Simulation summary

Within HSE06 on r2SCAN geometries, an O atom (bonded to 1 In, 1 Ga and 2 Zn; 3.68 Å from the defect) at interstitial H (charge -1; as a hydroxyl; nearest metals Zn at 2.5 Å, Ga at 2.7 Å, In at 2.9 Å, Ga at 3.3 Å and Ga at 3.6 Å) in a-InGaZnO4 at a low density of 5.24 g/cm³ (remark: such values missed their lab check; a learned potential made the glass; metals trap two of the electrons, and in HSE06 such forms are almost never as stable as charge +1; includes a lasting rearrangement of the glass) is found to have a quadrupole coupling C_Q of ¹⁷O of 3.25 MHz.